First-principles data

Within r2SCAN, orthorhombic MoO₆Tl₂ in Pbcn is found to have a magnetic moment of 0.0 μB per atom.
Cu2Mg3ZnO6 in C2/m was studied in r2SCAN, where its maximum atomic magnetic moment μ_max equals 0.64 μ_B, its volume magnetization μ_0M equals 0.00 T and its energy of the lowest non-ferromagnetic order relative to the ferromagnetic state equals -7 meV per magnetic atom.
orthorhombic ordered K₀.₅Li₀.₅O in Cmc2₁ was studied in r2SCAN, where its calculated minimum direct band gap equals 2.54 eV.
orthorhombic Fe₈Mn₄Y in Fmm2 was studied in r2SCAN, where its theoretical density equals 6.97 g/cc, its ΔE vs. competing phases equals 64 meV/atom, its cohesive energy equals 4.16 eV atom⁻¹ and its DOS(E_F) equals 0.69 per eV per atom.
Within r²SCAN+rVV10, K16LiV8Mn7H48 in Fm-3m is found to have a theoretical density of 2.57 g/cc, a ΔE vs. competing phases of 38 meV/atom, a cohesive energy of 2.65 eV atom⁻¹ and a DOS(E_F) of 0.09 per eV per atom.
monoclinic As₂CaSe₄ in C2/c was studied in r2SCAN, where its theoretical density equals 4.29 g/cc, its ΔE vs. competing phases equals 118 meV/atom and its cohesive energy equals 3.21 eV atom⁻¹.
Within r2SCAN, VWNi2 in P-1 is found to have a theoretical density of 11.81 g/cc, a ΔE vs. competing phases of 55 meV/atom and a DOS(E_F) of 0.72 per eV per atom.
CuAuSe in C2/c was studied in r²SCAN+rVV10, where its calculated band gap equals 0.4 eV.
As measured, ErMnO3 (hexagonal, P63cm) has a band gap of 1.6 eV (approximate value, p-type). Within HSE06, ErMnO3 in Pnma (remark: 4f levels left out) is found to have a calculated minimum direct band gap of 3.05 eV.
When As2Zn3 (phase not stated) is measured, the formation enthalpy is -32 kcal/mol (298 K). Within r²SCAN+rVV10, tetragonal As₂Zn₃ in P4₂/nmc is found to have an E_f of -0.2 eV atom⁻¹.
Within r2SCAN, ZnFe2GeN4 in I212121 is found to have an E_f of -0.2 eV atom⁻¹.
a cubic Al₄Co₃Cu(211) slab in Im3̄m was studied in r2SCAN, where its E_vac − E_F equals 4.6 eV.
tetragonal Cu₃O₄Si in I4̄2m was studied in r²SCAN+U, where its maximum atomic magnetic moment μ_max equals 0.55 μ_B, its volume magnetization μ_0M equals 0.00 T and its energy of the lowest non-ferromagnetic order relative to the ferromagnetic state equals -4 meV per magnetic atom.
Within r²SCAN+rVV10, tetragonal FeS in I4̄m2 is found to have a magnetic moment of 0.0 μB per atom.
Within r2SCAN, CuZn2O3 in P42/mmc is found to have a V/N of 11 Å³ per atom.
Within r2SCAN, V5Sn2Sb in I4/mcm is found to have a magnetic moment of 0.0 μB per atom.